Computed values

At the harmonic transition-state theory on RPBE//rev-vdW-DF2 level, the CHCHCHCCHCH* + O* → CHCHCCHCCH* + OH* step on the (100) surface of Rh shows a lg(kf/s⁻¹) at 200 °C, site-normalised, unit coverages of -3.4, a lg(kf/s⁻¹) at 300 °C, site-normalised, unit coverages of -0.5, a lg(kf/s⁻¹) at 400 °C, site-normalised, unit coverages of 1.5 and a base-10 logarithm of the per-site reverse rate constant in s⁻¹ at 300 °C and unit coverages of -3.1.